Simulation summary

According to B1WC, monoclinic ordered Cs0.25Rb0.25K0.5I (P2/m) (at 1 GPa) has a calculated VBM–CBM gap of 4.97 eV.
At the DD-RSH-CAM+SOC level, tetragonal ZrO2 (P42/nmc) (+4.5% shear strain between [100] and [001]) (remark: doubtful: the k-points may have missed a band edge, or a crossing of bands) shows a calculated VBM–CBM gap of 6.85 eV. Experimentally, unstrained ZrO2 (tetragonal, P42/nmc) has a band gap of 5.8 eV.
At the DFT-LDA level, tetragonal CdCuTeF (P4/nmm) shows a calculated VBM–CBM gap of 0.00 eV.
According to r²SCAN+SOC, tetragonal TiTa2Mo5 (I4/mmm) has a calculated VBM–CBM gap of 0.00 eV.
At the optPBE-vdW level, monoclinic Ba2CaPbSe4 (P2/m) (on the lattice of Ba2CaPbTe4) shows a calculated VBM–CBM gap of 2.07 eV.
According to DD-PBE0, tetragonal Sr2CaO2ClBr (I4mm) has a calculated VBM–CBM gap of 5.81 eV.
At the HSE06 hybrid DFT level, monoclinic BeCu2BrCl3 (Cm) (-2.4% biaxial strain in the (010) plane) shows a calculated VBM–CBM gap of 3.88 eV.
According to r2SCAN meta-GGA, tetragonal ordered In0.5Al0.5P0.25As0.75 (P-4m2) has a calculated VBM–CBM gap of 1.38 eV.
According to DD-r²SCANH, monoclinic CaN2Cl2 (C2/m) has a calculated VBM–CBM gap of 10.10 eV.
At the HSE06 hybrid DFT level, tetragonal Zr2Pt2GaSb (I-42d) (at 2 GPa) shows a calculated VBM–CBM gap of 1.45 eV.
At the r2SCAN meta-GGA level, RbHS (I4/m) shows a calculated VBM–CBM gap of 3.98 eV.
At the HISS level, cubic FeGa (Pm-3m) shows a calculated VBM–CBM gap of 0.00 eV.